At the DFT (r2SCAN) level, the neutral Ag vacancy (site 1 of 2) in Ag2ReTcO8 (I-4, #82) (periodic cell with 24 atoms) shows an average outward relaxation of the first-neighbor shell around the defect of 0.100 angstrom and a maximum displacement of a host atom from its unrelaxed position of 0.289 angstrom.

According to PBE+D3(BJ), the neutral Se vacancy (site 1 of 3) in ordered MoSe1.5Te0.5 (P3m1, #156) (periodic cell with 24 atoms) has an average outward relaxation of the first-neighbor shell around the defect of -0.036 angstrom and a maximum displacement of a host atom from its unrelaxed position of 0.046 angstrom.

At the DFT (r2SCAN) level, a neutral Ge vacancy (site 1 of 2) in Ge3Si5 (Amm2) (32-atom cell) shows an average outward relaxation of the first-neighbor shell around the defect of -0.226 angstrom and a maximum displacement of a host atom from its unrelaxed position of 0.263 angstrom.

At the DFT (PBE) level, the neutral Nb vacancy in TiNbGe4 (Amm2, #38) (periodic cell with 30 atoms) shows an average outward relaxation of the first-neighbor shell around the defect of -0.092 angstrom and a maximum displacement of a host atom from its unrelaxed position of 0.161 angstrom.